First-principles data

- orthorhombic Cd2MgSSe2 (Cmc21), bismuth-on-selenium substitution, 1 of 12 replaced: HSE computed largest eigenvalue gap in the neighborhood of the Fermi level 0.647 eV, computed occupied-unoccupied gap 0.647 eV, total spin moment ms of the cell 1 Bohr magnetons, highest spin moment of any atom 0.335 Bohr magnetons
- scheelite-type BaMoO4 (I41/a), (001) surface, 12.6 Å film: DFT-LDA VBM depth below vacuum 6.9 eV
- trigonal ordered LaPtSb0.5P0.5(11-20) surface (P3m1), 6.6 Å slab: r²SCAN VBM depth below vacuum 3.8 eV
- tetragonal Bi2O2Te (I4/mmm): GGA-PBEsol DOS within ~0.4 eV of EF 0.074 states/eV per atom